Computed values

harmonic transition-state theory on rev-vdW-DF2 gives C₂H₂* → 2 CH* on Rh(111) (remark: this method missed its lab check on barriers) a log10(kf/s⁻¹) at 200 °C of 6.0, a log10(kf/s⁻¹) at 300 °C of 7.1, a log10(kf/s⁻¹) at 400 °C of 8.0, a log10 kb (s⁻¹ per site, unit coverages) at 300 °C of 2.8 and a log10 of the reaction probability per gas-surface collision at 300 °C of 0.0.
harmonic transition-state theory on optB88-vdW//rev-vdW-DF2 predicts that C₂H₅* → CH₃* + CH₂* on Ir(111) (remark: the same calculation in rev-vdW-DF2 missed its lab check on barriers) has a log10(kf/s⁻¹) at 200 °C of -2.3, a log10(kf/s⁻¹) at 300 °C of 0.5, a log10(kf/s⁻¹) at 400 °C of 2.4 and a log10 kb (s⁻¹ per site, unit coverages) at 300 °C of 0.6.
harmonic transition-state theory on optB88-vdW//rev-vdW-DF2 predicts that CoSi(100), Co/Si-terminated: cyclo[CH(SiCl)CHCHCHCH]* → cyclo[CH(Si)CHCHCHCH]* + Cl* (remark: the same calculation in rev-vdW-DF2 missed its lab check on barriers; the saddle has no imaginary mode on a rigid slab; the saddle is mainly another motion than the bond's breaking) has a log10(kf/s⁻¹) at 200 °C of 8.1, a log10(kf/s⁻¹) at 300 °C of 9.0, a log10(kf/s⁻¹) at 400 °C of 9.6 and a log10 kb (s⁻¹ per site, unit coverages) at 300 °C of 12.3.
harmonic transition-state theory on r²SCAN+rVV10//rev-vdW-DF2 predicts that the reaction H2* + O* → OH* + H* on Ru/Si-terminated CsCl-type RuSi(110) (remark: the same calculation in rev-vdW-DF2 missed its lab check on barriers) has a log₁₀(k1/s⁻¹), forward step, per site with θ = 1 for each adsorbed reactant, T = 200 °C of 3.7, a log₁₀(k1/s⁻¹), forward step, per site with θ = 1 for each adsorbed reactant, T = 300 °C of 5.3, a log₁₀(k1/s⁻¹), forward step, per site with θ = 1 for each adsorbed reactant, T = 400 °C of 6.4 and a log10 kb (s⁻¹ per site, unit coverages) at 300 °C of 5.8.
harmonic transition-state theory on optB88-vdW//rev-vdW-DF2 gives the reaction CH2C* → CH2* + C* on Si-terminated PtSi(011) (axes b < a < c) (remark: the same calculation in rev-vdW-DF2 missed its lab check on barriers; the surface itself rearranges) a log10(kf/s⁻¹) at 200 °C of -12.9, a log10(kf/s⁻¹) at 300 °C of -8.4 and a log10(kf/s⁻¹) at 400 °C of -5.2.
harmonic transition-state theory on rev-vdW-DF2 predicts that the elementary step HCHO* + * → HCO* + H* on Al₃Ti(110) with Al termination (remark: this method missed its lab check on barriers) has a log10(kf/s⁻¹) at 200 °C of 6.2, a log10(kf/s⁻¹) at 300 °C of 7.5, a log10(kf/s⁻¹) at 400 °C of 8.4, a log10 kb (s⁻¹ per site, unit coverages) at 300 °C of 10.1 and a log10 of the reaction probability per gas-surface collision at 300 °C of 0.0.
harmonic transition-state theory on rev-vdW-DF2 predicts that the reaction Al(N(CH3)2)(Cp)* → Al(N(CH3)2)* + (Cp)* on Al/Sc-terminated Al3Sc(111) (remark: this method missed its lab check on barriers) has a log10(kf/s⁻¹) at 200 °C of 7.5, a log10(kf/s⁻¹) at 300 °C of 8.4, a log10(kf/s⁻¹) at 400 °C of 9.1 and a log10 kb (s⁻¹ per site, unit coverages) at 300 °C of 4.0.
harmonic transition-state theory on rev-vdW-DF2 predicts that SiH₂OH* → SiH₂* + OH* on Mo(321) (remark: this method missed its lab check on barriers) has a log10(kf/s⁻¹) at 200 °C of 8.3, a log10(kf/s⁻¹) at 300 °C of 9.1, a log10(kf/s⁻¹) at 400 °C of 9.6 and a log10 kb (s⁻¹ per site, unit coverages) at 300 °C of 3.2.
harmonic transition-state theory on rev-vdW-DF2 gives CCHCH(O)CH₂CC(ads) → CCCH₂CH(O)CC(ads) + H(ads) on the W(110) surface (remark: this method missed its lab check on barriers) a log10(kf/s⁻¹) at 200 °C of 5.5, a log10(kf/s⁻¹) at 300 °C of 6.9, a log10(kf/s⁻¹) at 400 °C of 7.9 and a log10 kb (s⁻¹ per site, unit coverages) at 300 °C of 4.2.
harmonic transition-state theory on r²SCAN+rVV10//rev-vdW-DF2 predicts that the reaction RuO(cymene)* → Ru(cymene)* + O* on Ru(0001) (cymene: p-cymene) (remark: the same calculation in rev-vdW-DF2 missed its lab check on barriers) has a log10(kf/s⁻¹) at 200 °C of 11.2, a log10(kf/s⁻¹) at 300 °C of 11.5, a log10(kf/s⁻¹) at 400 °C of 11.7 and a log10 kb (s⁻¹ per site, unit coverages) at 300 °C of 6.1.
harmonic transition-state theory on rev-vdW-DF2 predicts that the reaction (EtCp)* → cyclo[C(CHCH3)CHCHCHCH]* + H* on Al-terminated RuAl(100) (remark: this method missed its lab check on barriers) has a log10(kf/s⁻¹) at 200 °C of 3.4, a log10(kf/s⁻¹) at 300 °C of 4.9, a log10(kf/s⁻¹) at 400 °C of 6.0 and a log10 kb (s⁻¹ per site, unit coverages) at 300 °C of 1.9.
harmonic transition-state theory on RPBE//rev-vdW-DF2 gives the reaction HfNBr2* → HfNBr* + Br* on Hf/N-terminated HfN(100) (remark: the program warned about an electronic state) a log10(kf/s⁻¹) at 200 °C of 3.4, a log10(kf/s⁻¹) at 300 °C of 5.1, a log10(kf/s⁻¹) at 400 °C of 6.2 and a log10 kb (s⁻¹ per site, unit coverages) at 300 °C of 6.5.
harmonic transition-state theory on r²SCAN+rVV10//rev-vdW-DF2 predicts that the reaction CH3CH* → CH2CH* + H* on Cu(111) (remark: the same calculation in rev-vdW-DF2 missed its lab check on barriers) has a log10(kf/s⁻¹) at 200 °C of 6.0, a log10(kf/s⁻¹) at 300 °C of 7.1, a log10(kf/s⁻¹) at 400 °C of 7.9 and a log10 kb (s⁻¹ per site, unit coverages) at 300 °C of 6.4.
harmonic transition-state theory on optB88-vdW//rev-vdW-DF2 predicts that Ir(CH₂CHCH₂)₃* + H* → Ir(CH₂CHCH₂)₂* + CH₃CHCH₂* on IrAl(110) (Al/Ir termination) (remark: the same calculation in rev-vdW-DF2 missed its lab check on barriers; only an estimate, as no saddle converged) has a log₁₀(k1/s⁻¹), forward step, per site with θ = 1 for each adsorbed reactant, T = 200 °C of 3.0, a log₁₀(k1/s⁻¹), forward step, per site with θ = 1 for each adsorbed reactant, T = 300 °C of 4.8 and a log₁₀(k1/s⁻¹), forward step, per site with θ = 1 for each adsorbed reactant, T = 400 °C of 6.0.
harmonic transition-state theory on r²SCAN+rVV10//rev-vdW-DF2 predicts that the reaction AlH(N(CH3)2)2* → Al(N(CH3)2)2* + H* on Al/Co-terminated CoAl(110) (remark: the same calculation in rev-vdW-DF2 missed its lab check on barriers; the slab's lower magnetic state isn't used) has a log10(kf/s⁻¹) at 200 °C of 12.7, a log10(kf/s⁻¹) at 300 °C of 13.0, a log10(kf/s⁻¹) at 400 °C of 13.1, a log10 kb (s⁻¹ per site, unit coverages) at 300 °C of 13.1 and a log10 of the reaction probability per gas-surface collision at 300 °C of 0.0.
harmonic transition-state theory on optB88-vdW//rev-vdW-DF2 predicts that the reaction SiHCl* → SiCl* + H* on Si-terminated TiSi(210) (axes b < c < a) (remark: the same calculation in rev-vdW-DF2 missed its lab check on barriers) has a log10(kf/s⁻¹) at 200 °C of 6.2, a log10(kf/s⁻¹) at 300 °C of 7.5, a log10(kf/s⁻¹) at 400 °C of 8.4 and a log10 kb (s⁻¹ per site, unit coverages) at 300 °C of 9.2.
harmonic transition-state theory on RPBE//rev-vdW-DF2 predicts that the dissociation of adsorbed MoO into adsorbed Mo and O on Si-terminated hexagonal MoSi₂(10-11) (remark: the saddle has no imaginary mode on a rigid slab; the barrier may be far too high, as the path may not begin at the reactant's lowest pose) has a log10(kf/s⁻¹) at 200 °C of 3.8, a log10(kf/s⁻¹) at 300 °C of 5.3, a log10(kf/s⁻¹) at 400 °C of 6.4 and a log10 kb (s⁻¹ per site, unit coverages) at 300 °C of 7.3.
harmonic transition-state theory on RPBE//rev-vdW-DF2 gives the reaction Al(acac)Cl* → Al(acac)* + Cl* on Al-terminated θ-CuAl2(001) (acac: acetylacetonate) (remark: the surface itself rearranges) a log10(kf/s⁻¹) at 200 °C of 3.5, a log10(kf/s⁻¹) at 300 °C of 5.2, a log10(kf/s⁻¹) at 400 °C of 6.3 and a log10 kb (s⁻¹ per site, unit coverages) at 300 °C of 11.9.
harmonic transition-state theory on RPBE//rev-vdW-DF2 predicts that the reaction Al(CH3O)I* → AlI* + CH3O* on Al-terminated Al3Ta(110) (remark: the saddle has no imaginary mode on a rigid slab) has a log10(kf/s⁻¹) at 200 °C of 5.0, a log10(kf/s⁻¹) at 300 °C of 6.3 and a log10(kf/s⁻¹) at 400 °C of 7.2.
harmonic transition-state theory on rev-vdW-DF2 predicts that the reaction NiCl₂* + SiI₃* → NiCl* + SiClI₃* on the Ni/Si-terminated NiSi(111) surface (remark: this method missed its lab check on barriers; further bonds break past the saddle) has a log₁₀(k1/s⁻¹), forward step, per site with θ = 1 for each adsorbed reactant, T = 200 °C of 1.7, a log₁₀(k1/s⁻¹), forward step, per site with θ = 1 for each adsorbed reactant, T = 300 °C of 3.7 and a log₁₀(k1/s⁻¹), forward step, per site with θ = 1 for each adsorbed reactant, T = 400 °C of 5.1.
harmonic transition-state theory on optB88-vdW//rev-vdW-DF2 gives the elementary step SiBrI* + * → SiI* + Br* on Mo₃Si(110) with Si termination (remark: the same calculation in rev-vdW-DF2 missed its lab check on barriers) a log10(kf/s⁻¹) at 200 °C of 9.2, a log10(kf/s⁻¹) at 300 °C of 9.9, a log10(kf/s⁻¹) at 400 °C of 10.3 and a log10 kb (s⁻¹ per site, unit coverages) at 300 °C of 10.1.
harmonic transition-state theory on RPBE//rev-vdW-DF2 predicts that the reaction Ni(CH3CH(CH3)NC(CH2)NCH(CH3)CH3)(iPr-amd)* → Ni(iPr-amd)* + CH3CH(CH3)NC(CH2)NCH(CH3)CH3* on Si-terminated NiSi2(111) (iPr-amd: N,N'-diisopropylacetamidinate) (remark: close to its periodic image, so may depend on the cell's size) has a log10(kf/s⁻¹) at 200 °C of 11.8, a log10(kf/s⁻¹) at 300 °C of 12.0, a log10(kf/s⁻¹) at 400 °C of 12.1 and a log10 kb (s⁻¹ per site, unit coverages) at 300 °C of -7.4.
harmonic transition-state theory on r²SCAN+rVV10//rev-vdW-DF2 gives the reaction CH3CH* → CH3* + CH* on Al/Ni-terminated NiAl(110) (remark: the same calculation in rev-vdW-DF2 missed its lab check on barriers) a log10(kf/s⁻¹) at 200 °C of 1.7, a log10(kf/s⁻¹) at 300 °C of 3.7, a log10(kf/s⁻¹) at 400 °C of 5.1 and a log10 kb (s⁻¹ per site, unit coverages) at 300 °C of 2.5.
harmonic transition-state theory on RPBE//rev-vdW-DF2 gives the reaction CH3C(CH2)NC(CH3)NCCH3* → CH3CNC(CH3)NC(CH2)CH2* + H* on Ni-terminated δ-Ni2Si(100) (axes b < a < c) a log10(kf/s⁻¹) at 200 °C of 4.2, a log10(kf/s⁻¹) at 300 °C of 5.8, a log10(kf/s⁻¹) at 400 °C of 6.8 and a log10 kb (s⁻¹ per site, unit coverages) at 300 °C of 8.4.
harmonic transition-state theory on rev-vdW-DF2 predicts that the reaction SiCl2N(C(CH3)(NCH3))(CH3)* → Me-amd* + SiCl2* on Sc/Si-terminated ScSi(010) (axes c < a < b) (Me-amd: N,N'-dimethylacetamidinate) (remark: this method missed its lab check on barriers; the program warned about an electronic state; further bonds break past the saddle) has a log10(kf/s⁻¹) at 200 °C of 10.9, a log10(kf/s⁻¹) at 300 °C of 11.2, a log10(kf/s⁻¹) at 400 °C of 11.5 and a log10 kb (s⁻¹ per site, unit coverages) at 300 °C of 1.4.